PBEsol on HSE06 geometries predicts that a tantalum interstitial defect in 4H-CSi (P6_3mc) (4H polytype, charge +2, spin 1/2, about Cs symmetry, nucleus: Ta with 6 C at 2.03 to 2.50 Å and 5 Si at 2.26 to 2.51 Å, part of the defect and with the most spin) (remark: transition-metal guests' couplings missed their lab check; much of the isotropic part may be the PAW potential's error; the PAW potential made test molecules' isotropic parts too large; the orbital term is left out, and may be large; the isotropic part lacks core polarization) has a ¹⁸¹Ta isotropic hyperfine constant a of -113 MHz.

optB88-vdW//rev-vdW-DF2 predicts that SiH2I2* → SiH2I* + I* on tetragonal WSi2(112), Si-terminated, 9.6 CO nm⁻² precoverage (supercell area of 1.24 nm²) (remark: not checked against measurements; the surface itself rearranges; the layer rearranges into a lower form than its reference; an adsorbed state may be short-lived; the layer has a lower arrangement that the search missed; the search may have missed a lower arrangement of the layer; may include a further rebuilding of the surface; the layer is metastable) has a surface reaction energy ΔE, each adsorbate in its own cell of -1.49 eV.

r2SCAN on HSE06 geometries gives Ga on Ge's site next to S on Ge's site in diamond-cubic Ge (Fd-3m) (at the measured lattice, charge 0, spin 1/2, about C3v symmetry, nucleus: Ge with 4 Ge at 2.45 Å, 7.94 Å from the atom with the most spin, mean of 6 alike) (remark: the cell is far too small for this state; sensitive to the k-mesh) a N↑ − N↓ in the atom's Voronoi cell of 0.009 electrons.

r2SCAN gives fluorine substituting for oxygen in amorphous indium gallium zinc oxide (In:Ga:Zn = 1:4:1) (at an O site with original bond lengths of 1.83 and 1.87 Å (Ga–O) and 2.25 Å (In–O)) (remark: a learned potential made the glass; not checked against measurements; one site in one model) a Fermi level, counted upwards from the conduction band minimum, at which the ion takes two electrons and parts into a neutral O vacancy and a distant ion (charge +1) of 0.38 eV.

ωB97M-V/C-PCM//B3LYP-D4 predicts that aqueous-phase oxidation of the Ge-Ge bond of Ge(OH)3-GeH3 (Ge cluster model) by PAA + HF (stepwise oxidation, alternative to the lowest path found, 3 added explicit waters, 1 M preassembled etchant) (remark: this method missed its lab check; probably too high, as this functional overestimates saddles with a long O-O bond; ωB97M-V's barriers for Ge and SiGe are far above those from measured etch rates) has an overall free-energy barrier ΔG‡ (25 °C, largest climb from the reactants or any earlier minimum) of 101.8 kJ/mol.

DD-r2SCAN predicts that a hydrogen interstitial defect in rock salt MgO (spin state with total moment 0 μB for defect charge +1 and 1 μB for defect charge 0) (remark: one charge is never the lowest (negative U); one vibration describes it poorly; from an extrapolated curve; such values missed their lab check) has a S (q = 0, from the q = +1 geometry) of 47.

optB86b-vdW on r2SCAN geometries gives Au on Sc's site in ScAl (Pm-3m) (rich limits set by the pure elements or spontaneous vacancies, ignoring other compounds) (remark: not checked against measurements) a dissolution energy of Au from bulk Au (Sc-rich) of 0.33 eV and a dissolution energy of Au from bulk Au (Al-rich) of -0.62 eV.

ωB97X-D3(BJ) predicts that the reactant complex of the gas-phase ligand exchange MoCp(CO)2(NO) + Al(CH3)3 → Mo(CH3)(CO)2(NO) + Al(CH3)2Cp (singlet) has a d(Mo–C) for the bond broken by the reaction of 2.33 Å, a MBO of the Mo–C bond that breaks in the reaction of 1.88, a d(Al–C) for the bond broken by the reaction of 1.98 Å, a MBO of the Al–C bond that breaks in the reaction of 1.02, a r(Mo–C) for the bond made in the reaction of 4.09 Å and a Mayer bond order of the Mo–C bond formed in the reaction of 0.00.

optB86b-vdW on r2SCAN geometries predicts that cobalt diffusion via vacancies in CHf (Fm-3m) (at a C lattice site with a paired C vacancy, rich limits bounded by the pure elements or by spontaneously forming vacancies, no competing compounds included) (remark: the same calculation in r2SCAN missed its lab check; a lower path may be missing; diffusion in real samples may be far faster) has an activation energy of diffusion with equilibrium vacancies, Hf-rich of 2.17 eV and an activation energy of diffusion with equilibrium vacancies, C-rich of 3.59 eV.

r2SCAN+rVV10 gives Co_3 on clean α-MoO3(010) (most stable cluster geometry obtained, surface reaction not included) (remark: this method missed its lab check; may include a change of the surface itself; an atom lies within the surface) a binding energy per atom relative to free atoms (positive = bound) of 3.88 eV.

harmonic transition-state theory on rev-vdW-DF2 gives the reaction TiI4* → TiI3* + I* on Al-terminated γ-TiAl(110) precovered with 17.5 Al per nm² (supercell area of 1.37 nm²) (remark: this method missed its lab check on clean surfaces' barriers; may be too fast, as any rise to the separated fragments isn't counted; DFT didn't follow the whole path) a log10 of the probability of reaction per surface impingement from the gas at 300 °C of 0.0.

r2SCAN gives an argon interstitial defect in α-O2Te (P4_12_12) (remark: this charge state isn't settled) an Ar–O nearest-neighbour bond length for charge 0 of 2.55 Å.